Relaxed structures from a DFT study of these cases:
- solid Fe(C7H3N2)(C5H5) (C7H3N2 has SMILES N#CC1=CC=CC1=C=[N-]); molecular crystal
- gaseous Fe(C7H3N2)(C5H5) (C7H3N2 has SMILES N#CC1=CC=CC1=C=[N-])

They can include metastable forms, forms that only their symmetry keeps from distorting, and reference structures, such as a clean host or a free molecule. Many lattices were held, and may come from another functional.

The crystal (Fe(C7H3N2)(C5H5)), relaxed in rev-vdW-DF2 with the lattice free:
{"group": "P2_1/m", "cell": {"a": 6.464, "b": 11.41, "c": 6.79, "beta": 111.76}, "sites": [["C", "2e", 0.1819, 0.75, 0.9107], ["C", "2e", 0.2589, 0.75, 0.4101], ["C", "4f", 0.0428, 0.6484, 0.8767], ["C", "4f", 0.104, 0.1859, 0.6734], ["C", "4f", 0.123, 0.6481, 0.3776], ["C", "4f", 0.1832, 0.1871, 0.1797], ["C", "4f", 0.2915, 0.1124, 0.7139], ["Fe", "2e", 0.0137, 0.75, 0.1125], ["H", "2e", 0.3623, 0.75, 0.96], ["H", "2e", 0.437, 0.75, 0.4456], ["H", "4f", 0.1021, 0.5583, 0.8987], ["H", "4f", 0.1802, 0.5579, 0.3885], ["H", "4f", 0.3271, 0.1301, 0.2089], ["N", "4f", 0.4441, 0.0504, 0.7434]]}

A free molecule (12 C, 1 Fe, 8 H and 2 N atoms), relaxed in rev-vdW-DF2:
23
pbc="F F F"
H 2.061 -0.165 -2.134
H 2.715 -1.537 0.112
H 0.863 2.147 -1.383
H 1.94 -0.057 2.25
H 0.788 2.213 1.322
H -0.199 -3.002 0.068
H -0.825 -1.621 -2.183
H -0.946 -1.514 2.211
N -2.419 1.8 -2.376
N -2.544 1.911 2.148
C -2.055 0.966 -1.646
C -2.141 1.042 1.482
C 1.904 0.17 -1.112
C 2.249 -0.555 0.076
C 1.283 1.398 -0.715
C 1.84 0.227 1.205
C 1.244 1.433 0.715
C -0.682 -2.029 0.031
C -1.001 -1.305 -1.158
C -1.065 -1.248 1.163
C -1.606 -0.055 -0.773
C -1.646 -0.019 0.685
Fe 0.242 -0.201 0.012

A free molecule (12 C, 1 Fe, 8 H and 2 N atoms), relaxed in rev-vdW-DF2:
23
pbc="F F F"
H -0.513 0.2 -2.763
H 2.117 0.517 -2.183
H -1.948 1.537 -0.896
H 2.305 2.05 0.041
H -0.21 2.682 0.837
H 2.529 -1.44 0.78
H 0.793 -2.546 -0.987
H 1.097 -0.057 2.623
N -2.972 -2.203 -0.985
N -2.66 0.358 2.73
C -1.995 -1.918 -0.414
C -1.779 -0.146 2.155
C -0.103 0.796 -1.951
C 1.285 0.961 -1.642
C -0.863 1.504 -0.964
C 1.384 1.771 -0.466
C 0.058 2.108 -0.048
C 1.445 -1.363 0.818
C 0.539 -1.941 -0.121
C 0.699 -0.626 1.786
C -0.801 -1.575 0.265
C -0.7 -0.749 1.463
Fe 0.292 0.08 -0.08
